transition-state theory on rev-vdW-DF2//r²SCAN+rVV10 gives the etch step (*Ge)2(*GeH)Ge(OH) + H2O(g) + H2O(g) → (*Ge)2Ge(OH)2 + *GeH2 + H2O(g) (H2O breaking the Ge-Ge dimer bond, with a second H2O as the proton's relay) on Ge(100)-(2×1), with one H on each dimer atom (1.28 nm² cell) (remark: r2SCAN+rVV10 missed its lab check on barriers) a log10 of the rate constant in s⁻¹ for reaction from the adsorbed state at 25 °C of -4.3, a log10 of the rate constant in s⁻¹ for reaction from the adsorbed state at 250 °C of 2.4 and a log10 of the rate constant in s⁻¹ for reaction from the adsorbed state at 600 °C of 6.0.
transition-state theory on r²SCAN+rVV10 gives the ligand transfer O* + TiF4 → O-TiF3* + F*, which hands F to a top Al atom (originally bonded to 3 O) on bare α-Al2O3(0001) (1.37 nm² cell) (remark: not checked against measurements; a higher saddle may lie on the way) a log10 of the rate constant (s⁻¹) from the adsorbed state at 150 °C of 11.4, a log10 of the rate constant (s⁻¹) from the adsorbed state at 250 °C of 11.7 and a log10 of the rate constant (s⁻¹) from the adsorbed state at 350 °C of 11.9.
transition-state theory on HSE06-D3(BJ)//r²SCAN+rVV10 with a ωB97M-V cluster correction predicts that the reaction O-H* + AlMe3 → O-AlMe2* + CH4 (first ligand exchange) on β-Si3N4(0001) with 6.0 OH and 6.0 NH per nm² (1.50 nm² cell) (remark: r2SCAN+rVV10 missed its lab check on barriers) has a log10 of the rate constant (s⁻¹) for reaction from the adsorbed state at 400 °C of 7.6.
transition-state theory on r²SCAN+rVV10 gives the reaction O-H* + B(OiPr)3 → O-B(OiPr)2* + iPrOH (first ligand exchange) on SiO<sub>2</sub>(101) (α-cristobalite, 4.9 single silanols/nm²) (simulation box cross-sectional area: 1.63 nm2) (remark: this method missed its lab check on barriers) a log10 of the rate constant (s⁻¹) for reaction from the adsorbed state at 100 °C of 0.8, a log10 of the rate constant (s⁻¹) for reaction from the adsorbed state at 200 °C of 3.1, a log10 of the rate constant (s⁻¹) for reaction from the adsorbed state at 300 °C of 4.6 and a log10 of the rate constant (s⁻¹) for reaction from the adsorbed state at 400 °C of 5.7.
transition-state theory on HSE06-D3(BJ)//r²SCAN+rVV10 predicts that the etch step (*Si)2(*SiH)SiF + HF(g) + H2O(g) → (*Si)(*SiH)SiF2 + *SiH + H2O(g) (HF breaking the Si-Si back bond, with H2O as the proton's relay; doped with P; P in place of a subsurface Si, two bonds from the site) on H/Si(100)-(2×1) with H-Si-Si-H dimers (simulation box with 1.18 nm² in-plane area) (remark: r2SCAN+rVV10 missed its lab check on barriers; a state is metallic, and so sensitive to the k-mesh; for very heavy doping, and the dopant's effect is uncertain by about 0.1 eV; its electronic state is in doubt) has a log10 of the rate constant in s⁻¹ for reaction from the adsorbed state at 25 °C of -10.1, a log10 of the rate constant in s⁻¹ for reaction from the adsorbed state at 250 °C of -0.6 and a log10 of the rate constant in s⁻¹ for reaction from the adsorbed state at 600 °C of 4.4.
transition-state theory on HSE06-D3(BJ)//r²SCAN+rVV10 predicts that the reaction SiH2Cl* → SiHCl* + H* (decomposition of an adsorbed fragment; the group's H moves to a surface Si atom that is three or more bonds from its site, and its Si atom bonds to a surface Si atom that is two bonds from its site) at the two atoms of one dimer (Si-SiH2Cl and Ge-Cl) on otherwise clean silicon (001)-(2×1) surface (slab model with a 2.36 nm² lateral cell) (remark: r2SCAN+rVV10 missed its lab check on barriers; a bare dimer is flat rather than buckled in some state; a spin crossing wasn't calculated; its electronic state is in doubt; may be too high, as neighbouring dimers tilt alike at a saddle; the reference surface relaxed to a lower form) has a common logarithm of the reaction rate constant over the barrier (s⁻¹) at T = 400 °C of 5.3.
transition-state theory on r²SCAN+rVV10 predicts that the reaction PH2* → PH* + H* (decomposition of an adsorbed fragment; the group's H moves to a surface Si atom that is two bonds from its site) at the two atoms of one dimer (Si-PH2 and Si-H) on otherwise clean Si(001)-2×1 with one C atom occupying the closest equivalent top site that is not bonded to the site (slab model with a 2.36 nm² lateral cell) (remark: this method missed its lab check on barriers; a bare dimer is flat rather than buckled in some state) has a common logarithm of the reaction rate constant over the barrier (s⁻¹) at T = 400 °C of 6.4, a common logarithm of the reaction rate constant over the barrier (s⁻¹) at T = 600 °C of 7.8, a common logarithm of the reaction rate constant over the barrier (s⁻¹) at T = 800 °C of 8.7 and a common logarithm of the reaction rate constant over the barrier (s⁻¹) at T = 1000 °C of 9.3.